Calculated properties

| formula | symmetry | method | result | observed |
|---|---|---|---|---|
| NiB2O4 | C2/c, No. 15 | r2SCAN+U | D_calc 4.46 g/cm³; formation energy with respect to competing phases -15 meV per atom | - |
| NaB3O5 | P21, No. 4 | DFT-r2SCAN | D_calc 2.60 g/cm³; formation energy with respect to competing phases 29 meV per atom; atomization energy per atom 6.29 eV per atom | (Na2O)0.25(B2O3)0.75 (alloy, amorphous): density 2.266 g/cm³ (annealed glass, batch composition, Archimedes in kerosene) |
| MnSiF6 | Fm-3m, No. 225 | DFT-r2SCAN | D_calc 3.01 g/cm³; atomization energy per atom 4.88 eV per atom | - |
| Cs2YbCl4 | I4/mmm | r2SCAN+rVV10 | D_calc 3.97 g/cm³; formation energy with respect to competing phases 6 meV per atom; atomization energy per atom 3.82 eV per atom | - |